First-principles data

| formula | theory | remark | jump rate per path over the step edge to the lower terrace at 25 °C [s⁻¹] | jump rate per path over the step edge to the lower terrace at 100 °C [s⁻¹] | jump rate per path over the step edge to the lower terrace at 250 °C [s⁻¹] | jump rate per path over the step edge to the lower terrace at 400 °C [s⁻¹] |
|---|---|---|---|---|---|---|
| Au self-adatom at a close-packed step on Au(100) | transition-state theory on RPBE with r²SCAN+rVV10's prefactor | the same calculation in r2SCAN+rVV10 missed its lab check on barriers | 5500 | 290000 | 2.7e+07 | 3.4e+08 |